Within SevenNet-0 (machine-learned potential), VTaSi4 [C2/m] is found to have a bulk modulus K of 183 GPa. Within PBEsol, Sc$_3$C$_2$F [P-3m1, #164] is found to have a bulk modulus K of 118 GPa. Ni$_3$Ag$_3$Sn$_2$ [Pmm2, #25] was studied in MACE-MPA-0 (machine-learned potential), where its bulk modulus K equals 99 GPa. Within PBEsol, In$_3$SbAs$_2$ [P3m1, #156] is found to have a bulk modulus K of 50 GPa.